Calculated properties

Calculations on the reaction MoO2Cl2 → MoOCl2* + O* on Mo(110) with a (2×1) overlayer of 0.5 ML O in threefold hollow sites (1.12 nm² surface unit cell) with r2SCAN+rVV10 (remark: this method missed its lab check on barriers; a higher saddle may lie on the way) yield a TS energy relative to separated reactants of -2.19 eV.
Calculations on the reaction AlEt3 → AlEt2* + Et* (AlEt3 = triethylaluminium) at a full inhibitor layer of butanethiol (bound by BuSH → C4H9S* + ½ H2; 6.1 per nm²) on bare Cu(111) (1.48 nm² cell) with optB88-vdW//r2SCAN+rVV10 (remark: not checked against measurements; a higher saddle may lie on the way; a surface atom is drawn up, over an unknown barrier; an inhibitor lifts off the surface, over an unknown barrier; includes a rearrangement of the surface; the inhibitors move aside, over an unknown barrier; the top may be a constrained point on the way into the layer) yield a TS energy relative to separated reactants of 1.46 eV and a shift of the transition-state energy by the inhibitor, inhibited less uninhibited surface, each at its best site of 2.38 eV.
Calculations on the reaction Hf(NMe2)4 → Hf(NMe2)3* + NMe2* (Hf(NMe2)4 = tetrakis(dimethylamido)hafnium) at a full inhibitor layer of 1-hexene (bound by BuCHCH2 → C6H11* + ½ H2; 4.4 per nm²), less one molecule per cell, on bare ruthenium(0001) (1.57 nm² surface unit cell) with rev-vdW-DF2//r2SCAN+rVV10 (remark: not checked against measurements; a structure isn't fully relaxed; from a constrained structure, not a true saddle; the inhibitors move aside, over an unknown barrier) yield a TS energy relative to separated reactants of 1.93 eV, an activation barrier from the adsorbed state of 2.80 eV and a shift of the transition-state energy by the inhibitor, inhibited less uninhibited surface, each at its best site of 4.49 eV.
Calculations on the reaction [C4H9S]* + HfCpCl3 → Cl* + [C4H9S]Hf(C5H5)Cl2 (HfCpCl3 = trichloro(cyclopentadienyl)hafnium) at a full inhibitor layer of butanethiol (bound by BuSH → C4H9S* + ½ H2; 6.1 per nm²), less one molecule per cell, on bare W(110) (1.48 nm² cell) with rev-vdW-DF2//r2SCAN+rVV10 (remark: not checked against measurements; from a constrained structure, not a true saddle; the reference layer relaxed to a lower form) yield a TS energy relative to separated reactants of 1.41 eV and an activation barrier from the adsorbed state of 1.84 eV.
With HSE06-D3(BJ)//r2SCAN+rVV10, we obtain for the reaction O-[C6H11]* + MoCl5 → O-MoCl4* + [C6H11]Cl* at a full inhibitor layer of 3-hexyne (bound by hexyne + H* → C6H11*; 2.8 per nm²), less one molecule per cell, on wz-CoO(0001) with 5.7 bridging OH nm⁻², as a model of the native oxide on cobalt (1.40 nm² surface unit cell) (remark: not checked against measurements; an unconfirmed saddle; its electronic state is in doubt) a TS energy relative to separated reactants of 0.58 eV and an activation barrier from the adsorbed state of 3.09 eV.
With optB88-vdW//r2SCAN+rVV10, we obtain for the reaction [C4H9S]* + MoO2Cl2 → Cl* + [C4H9S]MoO2Cl at a full inhibitor layer of butanethiol (bound by BuSH → C4H9S* + ½ H2; 6.5 per nm²) on NiAl(110) (clean surface) (0.92 nm² surface unit cell) (remark: not checked against measurements; a lower path may exist; an inhibitor lifts off the surface, over an unknown barrier; from a constrained structure, not a true saddle; includes a rearrangement of the surface; the top may be a constrained point on the way into the layer) a TS energy relative to separated reactants of 0.72 eV.
With optB88-vdW//r2SCAN+rVV10, we obtain for the reaction Ru(tmm)(CO)3 → Ru(tmm)(CO)2* + CO* (Ru(tmm)(CO)3 = tricarbonyl(trimethylenemethane)ruthenium) at a full inhibitor layer of 2,2,6,6-tetramethyl-3,5-heptanedione (enol) (bound by Hthd → C11H19O2* + ½ H2; 1.7 per nm²) on TiN(100) (clean surface) (1.78 nm² surface unit cell) (remark: not checked against measurements; from a constrained structure, not a true saddle) a TS energy relative to separated reactants of 0.39 eV, an activation barrier from the adsorbed state of 1.03 eV and a shift of the transition-state energy by the inhibitor, inhibited less uninhibited surface, each at its best site of 0.96 eV.
Calculations on the reaction [C7H5O2]* + Ru(tmm)(CO)3 → [C7H5O2]Ru(tmm)(CO)2* + CO (Ru(tmm)(CO)3 = tricarbonyl(trimethylenemethane)ruthenium) at a full inhibitor layer of benzoic acid (bound by PhCOOH + OH* → C7H5O2* + H2O; 3.4 per nm²) on amorphous SiO2 surface bearing 4.1 OH groups per nm² (1.45 nm² surface unit cell) with optB88-vdW//r2SCAN+rVV10 (remark: not checked against measurements; one patch of a glass that a learned potential made; the slab has a lower form) yield a TS energy relative to separated reactants of 1.10 eV, an activation barrier from the adsorbed state of 1.89 eV, a ΔE, separated reactants → adsorbed products of 0.68 eV and a ΔE_rxn (separated reactants → separated products) of 0.90 eV.
With rev-vdW-DF2//r2SCAN+rVV10, we obtain for the reaction O-[C4H12NSi]* + Ru(EtCp)2 → O-Ru(EtCp)* + [C4H12NSi]EtCp (Ru(EtCp)2 = bis(ethylcyclopentadienyl)ruthenium) at a full inhibitor layer of bis(dimethylamino)dimethylsilane (bound by SiMe2(NMe2)2 + H* → SiC4H12N* + C2H7N; 2.0 per nm²), less one molecule per cell, on Mo native oxide, modeled as a-MoO3 with 4.1 OH/nm² (1.46 nm² surface unit cell) (remark: not checked against measurements; from a constrained structure, not a true saddle; its electronic state is in doubt; one patch of a glass that a learned potential made) a TS energy relative to separated reactants of 2.49 eV.
Calculations on the reaction [C4H9S]* + MoCl5 → Cl* + [C4H9S]MoCl4 at a full inhibitor layer of butanethiol (bound by BuSH → C4H9S* + ½ H2; 5.4 per nm²), less one molecule per cell, on bare platinum(111) (1.67 nm² surface unit cell) with r2SCAN+rVV10 (remark: not checked against measurements; a lower path may exist; from a constrained structure, not a true saddle; the products lie above the transition state; the top may be a constrained point on the way into the layer) yield a TS energy relative to separated reactants of -1.24 eV.
With rev-vdW-DF2//r2SCAN+rVV10, we obtain for the reaction O-H* + LaCp3 → O-La(C5H5)2* + CpH (LaCp3 = tris(cyclopentadienyl)lanthanum) at a full inhibitor layer of (dimethylamino)trimethylsilane (bound by SiMe3(NMe2) + H* → SiC3H9* + C2H7N; 2.5 per nm²) on amorphous HfO2 surface bearing 6.7 OH groups per nm² (1.19 nm² surface unit cell) (remark: not checked against measurements; one patch of a glass that a learned potential made) a TS energy relative to separated reactants of 1.26 eV, an activation barrier from the adsorbed state of 2.20 eV, a shift of the transition-state energy by the inhibitor, inhibited less uninhibited surface, each at its best site of 2.14 eV, a ΔE, separated reactants → adsorbed products of 0.89 eV and a ΔE_rxn (separated reactants → separated products) of 0.01 eV.
Calculations on the reaction Ru(EtCp)2 → C14H17Ru* + H* (by C-H scission; Ru(EtCp)2 = bis(ethylcyclopentadienyl)ruthenium) at a full inhibitor layer of butylphosphonic acid (bound by BuPO3H2 → PC4H10O3* + ½ H2; 5.4 per nm²) on bare cobalt(0001) (1.47 nm² surface unit cell) with rev-vdW-DF2//r2SCAN+rVV10 (remark: not checked against measurements; a structure isn't fully relaxed; a surface atom is drawn up, over an unknown barrier; from a constrained structure, not a true saddle; the inhibitors move aside, over an unknown barrier) yield a TS energy relative to separated reactants of 5.46 eV, an activation barrier from the adsorbed state of 5.90 eV and a shift of the transition-state energy by the inhibitor, inhibited less uninhibited surface, each at its best site of 5.85 eV.
Calculations on the reaction O-H* + Ru(tmm)(CO)3 → O-Ru(CO)3(tmm·H)* (Ru(tmm)(CO)3 = tricarbonyl(trimethylenemethane)ruthenium) at a full inhibitor layer of aniline (bound by aniline + OH* → C6H6N* + H2O; 4.3 per nm²) on amorphous InGaZnO4 surface bearing 6.9 OH groups per nm² (1.16 nm² surface unit cell) with optB88-vdW//r2SCAN+rVV10 (remark: not checked against measurements; from a constrained structure, not a true saddle; one patch of a glass that a learned potential made; the slab has a lower form) yield a TS energy relative to separated reactants of 2.84 eV, an activation barrier from the adsorbed state of 3.57 eV and a shift of the transition-state energy by the inhibitor, inhibited less uninhibited surface, each at its best site of 2.69 eV.
With r2SCAN+rVV10, we obtain for the reaction Hf(NMe2)4 → Hf(NMe2)3* + NMe2* (Hf(NMe2)4 = tetrakis(dimethylamido)hafnium) at a full inhibitor layer of aniline (bound by aniline + OH* → C6H6N* + H2O; 4.9 per nm²), less one molecule per cell, on hydroxylated (0001) face of hexagonal wurtzite ZnO with OH in bridging positions at 5.6 groups per nm² (1.44 nm² surface unit cell) (remark: not checked against measurements; from a constrained structure, not a true saddle; the polar slab has an unscreened field) a TS energy relative to separated reactants of 3.15 eV, an activation barrier from the adsorbed state of 3.84 eV and a shift of the transition-state energy by the inhibitor, inhibited less uninhibited surface, each at its best site of 6.17 eV.
With r2SCAN+rVV10, we obtain for the reaction HfCp(OMe)3 → Hf(OMe)3* + C5H5* (HfCp(OMe)3 = (cyclopentadienyl)trimethoxohafnium) on amorphous RuO2 film on Ru(0001) bearing 3.8 OH/nm² (model of the native oxide on Ru) (1.57 nm² surface unit cell) (remark: this method missed its lab check on barriers; a lower path may exist; one patch of a glass that a learned potential made) a TS energy relative to separated reactants of -1.03 eV.
Calculations on the reaction O-[C3H9Si]* + MoO2Cl2 → O-MoOCl2(O[C3H9Si])* at a full inhibitor layer of (dimethylamino)trimethylsilane (bound by SiMe3(NMe2) + H* → SiC3H9* + C2H7N; 3.4 per nm²) on 2×1 reconstruction of Si(100) with one OH and one H coadsorbed on each dimer and OH at the same end of every dimer in a row (1.18 nm² surface unit cell) with HSE06-D3(BJ)//r2SCAN+rVV10 (remark: not checked against measurements; an electron may have moved between the precursor and the surface) yield a TS energy relative to separated reactants of 2.23 eV and an activation barrier from the adsorbed state of 2.65 eV.
With optB88-vdW//r2SCAN+rVV10, we obtain for the reaction [C4H9O3P]H* + HfCl4 → [C4H9O3P]HfCl3* + HCl at a full inhibitor layer of butylphosphonic acid (bound by BuPO3H2 → PC4H10O3* + ½ H2; 5.2 per nm²) on bare cubic TaN(100), distorted (1.54 nm² surface unit cell) (remark: not checked against measurements; a higher saddle may lie on the way; from a constrained structure, not a true saddle; the ideal slab's distortion is peculiar to this cell) a TS energy relative to separated reactants of 1.97 eV and an activation barrier from the adsorbed state of 2.59 eV.
With HSE06-D3(BJ)//r2SCAN+rVV10, we obtain for the reaction [C6H6N]* + HfCl4 → Cl* + [C6H6N]HfCl3 at a full inhibitor layer of aniline (bound by aniline → C6H6N* + H*; 2.7 per nm²), less one molecule per cell, on bare amorphous Al2O3 (1.11 nm² cell) (remark: not checked against measurements; from a constrained structure, not a true saddle; one patch of a glass that a learned potential made; the products lie above the transition state) a TS energy relative to separated reactants of -0.41 eV.
Calculations on the reaction [C6H5O]* + MoCl5 → Cl* + [C6H5O]MoCl4 at a full inhibitor layer of phenol (bound by phenol → C6H5O* + H*; 1.7 per nm²) on amorphous Si3N4 film surface with NH2 and NH site densities of 4.3 and 4.3 nm⁻², respectively (1.16 nm² surface unit cell) with optB88-vdW//r2SCAN+rVV10 (remark: not checked against measurements; from a constrained structure, not a true saddle; its edge-sharing tetrahedra may be unusually reactive; one patch of a glass that a learned potential made; the slab has a lower form) yield a TS energy relative to separated reactants of 0.26 eV and an activation barrier from the adsorbed state of 1.96 eV.